Computed values

HSE06 hybrid DFT gives Co₂N (space group #60) a computed band gap Eg of 0.1 eV.
r²SCAN+rVV10 predicts that As₂HgKRbZn (space group #156) has an Im ε_inter at ħω = 0.5 eV of 5.4, an Im ε_inter at ħω = 0.75 eV of 6.4, an Im ε_inter at ħω = 1 eV of 6.6, an Im ε_inter at ħω = 1.25 eV of 5.3, an Im ε_inter at ħω = 1.5 eV of 4.4 and an Im ε_inter at ħω = 2 eV of 3.6.
HSE06 hybrid DFT gives B₂Cl₈CsNa (space group #147) a computed band gap Eg of 7.5 eV.
r²SCAN+rVV10 gives BCl₃ (space group #176) a mean Bader charge on boron atoms of 2.12 e and a mean Bader charge on chlorine atoms of -0.71 e.
r2SCAN meta-GGA gives Mg3AgAu2 (space group P4/mmm) a ρ × λ (worst axis) of 10.7 ×10⁻¹⁶ Ω m².
r²SCAN+rVV10 predicts that (UO2)2(C2O4)(OH)2·2H2O (space group P-1) has an elastic constant C45 of -4.6 GPa, an elastic constant C46 of 3.4 GPa and an elastic constant C56 of 5.8 GPa.
r²SCAN+rVV10 gives O₂Rb₃Tl (space group #59) a ratio of bulk modulus to shear modulus of 1.95, a speed of sound (longitudinal) of 2.48 km s⁻¹, a shear wave velocity of 1.37 km s⁻¹, a vm of 1.53 km s⁻¹, a ΘD of 152 K and an amorphous limit of the lattice thermal conductivity of 0.32 W/m·K.
r2SCAN meta-GGA gives montebrasite (AlHLiO₅P) a mean Bader charge on lithium atoms of 0.91 e, a mean Bader charge on aluminum atoms of 2.62 e, a mean Bader charge on hydrogen atoms of 0.61 e, a mean Bader charge on phosphorus atoms of 3.90 e and a mean Bader charge on oxygen atoms of -1.61 e.
r²SCAN+rVV10 predicts that Pr6RuBr10 (space group P-1) has a ratio of bulk modulus to shear modulus of 1.88, a speed of sound (longitudinal) of 2.53 km s⁻¹, a shear wave velocity of 1.41 km s⁻¹, a vm of 1.57 km s⁻¹, a ΘD of 144 K and an amorphous limit of the lattice thermal conductivity of 0.28 W/m·K.
HSE06 hybrid DFT predicts that CaMn₂Sb₂ (space group #164) has a computed band gap Eg of 0.9 eV.
r2SCAN meta-GGA predicts that BaGaO₇YZn₃ (space group #186) has a ⟨V_Bader⟩(Ba) of 25.3 Å^3, a ⟨V_Bader⟩(Y) of 12.4 Å^3, a ⟨V_Bader⟩(Zn) of 10.6 Å^3, a ⟨V_Bader⟩(Ga) of 8.7 Å^3 and a ⟨V_Bader⟩(O) of 14.4 Å^3.
r²SCAN+rVV10 gives ZrSnTe4 (space group Cmc21) a mean Bader charge on zirconium atoms of 1.68 e, a mean Bader charge on tin atoms of 0.52 e and a mean Bader charge on tellurium atoms of -0.55 e.
r2SCAN meta-GGA predicts that MoCo5Ga4 (space group P4/mmm) has a Mo-site Vzz of 4.84 ×10²¹ V/m², a molybdenum electric field gradient (EFG) asymmetry parameter of 0.00, a modulus of the molybdenum nuclear quadrupole coupling e²Qq/h of 2.57 MHz and a highest Mo NQR frequency of 0.772 MHz.
r2SCAN meta-GGA predicts that Al₃Au₂HfIrZr₂ (space group #38) has a ħω_p of 2.72 eV, a root mean square (RMS) electron velocity on the Fermi surface of 3.51 ×10⁵ m/s, a figure of merit ρ0λ of 26.2 ×10⁻¹⁶ Ω m², a minimum plasma energy ħω_p of 1.99 eV, a ħω_p (max) of 3.74 eV and a product of resistivity and electron mean free path along the most favourable axis of 13.0 ×10⁻¹⁶ Ω m².
r²SCAN+rVV10 gives C₁₄H₁₅N₅S₂ (space group #2) an effective hole mass at 23 degrees from the direction perpendicular to the a–c plane of 13 m_0 and a m*h (9° off [011̄]) of 39 m_0.
r²SCAN+rVV10 predicts that Br₇In₃S (space group #156) has a hole effective mass in the ab plane of 7.0 m_0 and an effective hole mass along the crystallographic c axis of 2.7 m_0.